Simulation summary

## 3R-RhCuO2, temperature: 300
r2SCAN meta-GGA results
lattice thermal conductivity in its best direction at 300 K by the Boltzmann equation in r2SCAN: 80.75 W/(m K)
lattice thermal conductivity in its worst direction at 300 K by the Boltzmann equation in r2SCAN: 79.96 W/(m K)
ratio of the best direction's lattice thermal conductivity to the worst's at 300 K by the Boltzmann equation in r2SCAN: 1.01
mean lattice thermal conductivity with one isotope of each element at 300 K by the Boltzmann equation in r2SCAN: 83.16 W/(m K)
mean width of the phonons, as a share of their frequency, at 300 K by the Boltzmann equation in r2SCAN: 0.5 %
share of the lattice thermal conductivity that is tunnelling between modes at 300 K by the Boltzmann equation in r2SCAN: 0.0 %

## Pt2Mg2Li (space group No. 71)
DFT (PBEsol) results
resistivity at 300 K of a square wire 8 nm wide: 15.3 μΩ cm